HSE06 hybrid DFT gives the (110) surface of RuRh2NiAl4 (P4mm) (10.5 Å film) (remark: doubtful: it includes the strain energy of another functional's geometry) a surface energy of 2.16 J/m2. DFT-LDA predicts that the (100) surface plane of orthorhombic Cd3Zn2S2Te3 (Imm2) (6.4 Å thick film) (remark: doubtful: it includes the strain energy of another functional's geometry) has a surface energy of 0.43 J/m2.